Calculated properties

Within SevenNet-0 (machine-learned potential), Y4NO3 (space group Pm-3m) (remark: without LO-TO splitting) is found to have a maximum zone-center phonon frequency (no LO-TO splitting) of 311 cm-1.
gamma'-MoC (space group P63/mmc) (on the lattice of MoN) was studied in PET-OMat-S (machine-learned potential) (remark: without LO-TO splitting), where its maximum zone-center phonon frequency (no LO-TO splitting) equals 738 cm-1.
Cu2In3 (space group P-3m1) was studied in HSE06 (remark: without LO-TO splitting), where its maximum zone-center phonon frequency (no LO-TO splitting) equals 166 cm-1.
Within r2SCAN, MoNb3O6 (space group R3) (remark: without LO-TO splitting) is found to have a maximum zone-center phonon frequency (no LO-TO splitting) of 583 cm-1.
AlCoLiV (space group F-43m) (biaxially strained by -2.4% in the (001) plane) was studied in HSE06 (remark: without LO-TO splitting), where its maximum zone-center phonon frequency (no LO-TO splitting) equals 564 cm-1.
L12 Pt3V (uniaxial strain ∥ [111]: +1%) was studied in PBEsol (remark: without LO-TO splitting), where its maximum zone-center phonon frequency (no LO-TO splitting) equals 187 cm-1.
BeHg5Se4Te2 (space group P3m1) was studied in r2SCAN (remark: without LO-TO splitting), where its maximum zone-center phonon frequency (no LO-TO splitting) equals 464 cm-1.
Within r2SCAN, ordered Cd0.2Zn0.8Se0.8Te0.2 (space group Cm) (remark: without LO-TO splitting) is found to have a maximum zone-center phonon frequency (no LO-TO splitting) of 220 cm-1.